Calculated properties

LDA run on NbRh [P2_1/m, no. 11] (remark: doubtful: it includes the strain energy of another functional's geometry) finished: energy of formation = -0.37 eV per atom
r2SCAN+D3(BJ) run on AgSCO3F3 [R-3, no. 148], two-dimensional (2D) nanosheet, 1L finished: energy of formation = -1.34 eV per atom
r2SCAN+rVV10 run on Y2Cu2O2SeS [Imma, no. 74] (remark: doubtful: it includes the strain energy of another functional's geometry) finished: energy of formation = -2.27 eV per atom
optB86b-vdW run on GaAl2P2Sb [Cm, no. 8] (remark: doubtful: it includes the strain energy of another functional's geometry) finished: energy of formation = -0.38 eV per atom